Computed values

Q: What does LDA give for CuGaSn₂O₆ [No. 146]?
A: The calculated energy gap is 0.0 eV.

Task: estimate the LDA result for HfTe₂Cl₂ [No. 12].
Answer: calculated energy gap 0.0 eV

Task: estimate the MS-B86bl result for the SrCuGa₂Al(100) surface [No. 119] (t_film = 4.2 Å).
Answer: calculated energy gap 0.0 eV

Q: What does vdW-DF3-opt1 give for the ordered In₀.₅Al₀.₅Bi(110) surface [No. 122] (t_film = 9.3 Å)?
A: The calculated energy gap is 0.4 eV.

Q: What does r2SCAN give for the CrB-type molybdenum monoboride(100) surface (t_film = 7.8 Å)?
A: The calculated energy gap is 0.0 eV.
Experimentally, bulk MoB (β, Cmcm) has a band gap of 0 eV (metallic, no gap).

Q: What does HSE06 give for SrHfSb₂ [No. 166]?
A: The calculated energy gap is 0.0 eV.

Q: What does HISS give for the Co₂NiAl₃(11-20) surface [No. 156] (t_film = 5.4 Å)?
A: The calculated energy gap is 0.0 eV.

Q: What does HSE06 give for the (110) surface of Sr3NiAg [C2/m] (12.0 Å film)?
A: The calculated energy gap is 0.0 eV.